DFT results

[r2SCAN] In3AlP3As (Amm2, orthorhombic): V/N = 25 Å³ per atom
[PBEsol] RbScTe2 (R-3m, rhombohedral), ε_[1-100] = +1%, uniaxial: V/N = 33 Å³ per atom
[SevenNet-0 (machine-learned potential)] Sr3Ca5Ru2N8 (P1): V/N = 17 Å³ per atom
[PBEsol] CuSi (Immm), at 7.5 GPa: V/N = 13 Å³ per atom